Computed values

| Formula | Case | Functional | Remark | Log10 of the backward rate constant in s⁻¹ (300 °C, per site at unit coverages) |
|---|---|---|---|---|
| reaction Rh(CH2CHCHCH2)(Cp)* + O* → Rh(cyclo[CCHCHCHCH])(CH2CHCHCH2)* + OH* on Rh(211) | - | harmonic transition-state theory on rev-vdW-DF2 | this method missed its lab check on barriers; an adsorbate's ring lies on the surface, and has nearly left its metal; DFT didn't follow the whole path | -9.8 |
| the reaction N2H4* → 2 NH2* on Mo(321) precovered with 2.4 (Cp) per nm² | 1.67 nm² cell | harmonic transition-state theory on optB88-vdW//rev-vdW-DF2 | the same calculation in rev-vdW-DF2 missed its lab check on clean surfaces' barriers; the layer rearranges into a lower form than its reference; the layer has a lower arrangement that the search missed | -18.1 |